Computed values

Q: What does r2SCAN+rVV10 give for polar orthorhombic (Pca21) ZrO2 with V on 12.5% of the cation sites and N on 6.25% of the anion sites (stress-free, one quasi-random Zr28V4O60N4 cell, lowest unconstrained path found for polarization reversal in 32 formula units) (remark: not checked against measurements; the polar phase is strongly distorted; a more distorted form of the stress-free polar phase is lower; its saddle is one of uniform reversal)?
A: The switching barrier is 18.9 meV per formula unit.

Q: What does DFT (r2SCAN) give for AlN (wurtzite), Ca content 8.33% and Hf content 8.33% of cation sites ((0001) film, in-plane biaxial strain -2%, a single quasi-random Al40Ca4Hf4N48 configuration, best (lowest) unconstrained path found for reversing P in 48 f.u.) (remark: not checked against measurements)?
A: The switching barrier is 77.0 meV per formula unit.